| crystal | symmetry | case | method | remark | γ_surf [J/m2] |
|---|---|---|---|---|---|
| Ti8W17Al7 (311) surface | Fm-3m, no. 225 | - | r2SCAN | - | 2.80 |
| Ca7Mg16PtF48 (010) surface | Cm, no. 8 | - | r2SCAN | may be polar | 0.73 |
| TlAg2Zn2(AsO4)3 (110) surface | C2/c, no. 15 | - | r2SCAN | - | 0.62 |
| ZrNb6Al5 (10-10) surface | P6/mmm, no. 191 | - | r2SCAN | - | 2.08 |
| Hf3Zn3N (100) surface | Fd-3m, no. 227 | - | r2SCAN | - | 2.11 |
| Ag13Zn2 (1-30) surface | P-1, no. 2 | - | r2SCAN | - | 0.94 |
| NaMoO3 (151) surface | Cmcm, no. 63 | - | r2SCAN | - | 0.77 |
| Sr2Ru2O7 (111) surface | Fd-3m, no. 227 | - | r2SCAN | - | 0.93 |
| SrSnAs2 (0001) surface | R-3m, no. 166 | - | r2SCAN | - | 0.46 |
| Zr3SiN (011) surface | Cmcm, no. 63 | - | r2SCAN | - | 2.13 |
| LiInHfZrS6 | C2/c | (10-1) surface | r2SCAN+rVV10 | may be polar | 0.68 |
| RhPtGe4 (201) surface | P4/mmm, no. 123 | - | r2SCAN | - | 0.89 |
| Zr6CN3 | R3 | (11-23) surface | r2SCAN | - | 1.95 |
| Zr35TiNi11BiN12 (101) surface | Pmm2, no. 25 | treated as non-magnetic | r2SCAN | - | 1.68 |
| CaY3Sb4S12 | Pm | (10-1) surface | r2SCAN+rVV10 | - | 0.44 |
| Zr2IrAu2In (010) surface | Amm2, no. 38 | - | LDA | - | 1.13 |
| CdIn2SnAs4 (211) surface | I-42m, no. 121 | - | r2SCAN+rVV10 | - | 0.76 |
| Sc2Hf3Pt3Cu2Sn5 (111) surface | C2, no. 5 | - | r2SCAN | may be polar | 1.87 |
| WN2 (tungsten dinitride) | Fd-3m, no. 227 | (111) surface | r2SCAN+rVV10 | - | 1.44 |
| LuPa3N4 (310) surface | Cmmm, no. 65 | - | r2SCAN | - | 2.03 |
| Lu8Hf6O23 (111) surface | P1, no. 1 | - | r2SCAN | may be polar | 1.05 |
| KNaB2Te2O10 | Pna21 | (001) surface | r2SCAN | may be polar | 0.86 |
| Mg2SnGeAs4 (211) surface | I-42m, no. 121 | - | r2SCAN+rVV10 | - | 0.76 |
| TiAl2Ge (110) surface | I4/mmm, no. 139 | - | LDA | - | 1.46 |
| Ba3Ir4Ge16 (001) surface | I4/mmm, no. 139 | - | r2SCAN+rVV10 | - | 0.99 |
| Al3O3(PO4) | C2, no. 5 | (101) surface | r2SCAN | - | 1.63 |
| Pb3O4 (red lead) | Pbam, no. 55 | (100) surface | r2SCAN | - | 0.32 |
| Ta2OsIr4Pd (113) surface | P4/mmm, no. 123 | - | r2SCAN | - | 2.95 |
| MnGa3 (111) surface | P4_2/mnm, no. 136 | - | r2SCAN | - | 1.06 |
| Ta12C7 (10-13) surface | P31m, no. 157 | - | r2SCAN | - | 3.14 |
| CaCuGe2O6 (20-1) surface | C2/c, no. 15 | - | r2SCAN+U+rVV10 | perhaps lowered by a distortion | 1.30 |
| Ca2Zr3O8 | C2/m | (100) surface | r2SCAN | - | 0.80 |